When the electron-induced cleavage of a free Sc(SH)3 molecule into neutral Sc(SH)2, the SH⁺ fragment ion and 2 outgoing electrons is calculated with B2GP-PLYP-D3(BJ)//ωB97X-D3(BJ) (remark: not checked against measurements), the thermochemical threshold energy at 0 K is 14.31 eV.
We ran ωB97M-V//ωB97X-D3(BJ) on the process SbHBr(g) + e⁻ → SbBr(g) + H⁺(g) + 2e⁻ (remark: not checked against measurements) and found that its thermochemical threshold energy at 0 K is 15.96 eV.
When the gas-phase DEA reaction e⁻ + Ge2H6 → GeH3⁻ + GeH3 is calculated with r²SCAN-D4//ωB97X-D3(BJ) (remark: not checked against measurements), the thermochemical threshold energy at 0 K is 1.25 eV.
When the gas-phase DEA channel SiH(OSiH3) + e⁻ → SiH + SiH3O⁻ is calculated with B2GP-PLYP-D3(BJ)//ωB97X-D3(BJ) (remark: not checked against measurements), the thermochemical threshold energy at 0 K is 2.11 eV.
We ran r²SCAN-D4//ωB97X-D3(BJ) on the gas-phase dissociative ionization e⁻ + MoCl2(NMe2) → MoCl2 + NMe2⁺ + 2 e⁻ (remark: not checked against measurements; a ground state's spin is unsure; the ion is taken intact, though it has a lower isomer) and found that its thermochemical threshold energy at 0 K is 11.90 eV.
When the gas-phase dissociative electron attachment e⁻ + TMDSO → CH3SiH(O)CH3⁻ + SiHMe2 (parent molecule: 1,1,3,3-tetramethyldisiloxane) is calculated with PBE0-D3(BJ)//ωB97X-D3(BJ) (remark: not checked against measurements), the thermochemical threshold energy at 0 K is 2.64 eV.
When the gas-phase DI process e⁻ + Mo(NH2)2 → 2e⁻ + Mo(NH2)⁺ + NH2 is calculated with CCSD(T)//ωB97X-D3(BJ) (remark: not checked against measurements), the thermochemical threshold energy at 0 K is 10.40 eV.
When the gas-phase dissociative ionization e⁻ + benzotriazole → C6H4N3 (SMILES c1ccc2c(c1)[N]N=N2) + H⁺ + 2 e⁻ is calculated with r²SCAN-D4//ωB97X-D3(BJ), the thermochemical threshold energy at 0 K is 17.93 eV.
We ran ωB97M-V//ωB97X-D3(BJ) on the gas-phase dissociative electron attachment e⁻ + RuCp(allyl)(CO) → RuCp(CO)⁻ + allyl (remark: not checked against measurements) and found that its thermochemical threshold energy at 0 K is 2.47 eV.
When RuH⁻ formation through loss of neutral CO in DEA to gaseous RuH(CO) is calculated with r²SCAN-D4//ωB97X-D3(BJ) (remark: not checked against measurements), the thermochemical threshold energy at 0 K is 1.84 eV.
We ran r²SCAN-D4//ωB97X-D3(BJ) on the electron-induced cleavage of a free Zn(SH)2 molecule into neutral Zn(SH), the SH⁺ fragment ion and 2 outgoing electrons (remark: not checked against measurements) and found that its thermochemical threshold energy at 0 K is 13.89 eV.
We ran r²SCAN-D4//ωB97X-D3(BJ) on the gas-phase dissociative electron attachment e⁻ + SbH2(vinyl) → SbH(vinyl) + H⁻ (remark: not checked against measurements) and found that its thermochemical threshold energy at 0 K is 1.93 eV.
When the gas-phase ion-pair formation e⁻ + La(OMe)3 → La(OMe)2⁺ + OCH3⁻ + e⁻ is calculated with B2GP-PLYP-D3(BJ)//ωB97X-D3(BJ) (remark: not checked against measurements), the thermochemical threshold energy at 0 K is 7.91 eV.
When dissociative electron attachment to gas-phase SbH2(SH) yielding H⁻ and SbH(SH) is calculated with B2GP-PLYP-D3(BJ)//ωB97X-D3(BJ) (remark: not checked against measurements), the thermochemical threshold energy at 0 K is 2.06 eV.
When the gas-phase dissociative electron attachment e⁻ + GaMeCl → GaMe + Cl⁻ is calculated with r²SCAN-D4//ωB97X-D3(BJ) (remark: not checked against measurements), the thermochemical threshold energy at 0 K is -0.40 eV.
We ran r²SCAN-D4//ωB97X-D3(BJ) on the gas-phase dissociative electron attachment e⁻ + AcOMe → CH3OC(O)CH2 + H⁻ (parent molecule: methyl acetate) (remark: not checked against measurements) and found that its thermochemical threshold energy at 0 K is 3.27 eV.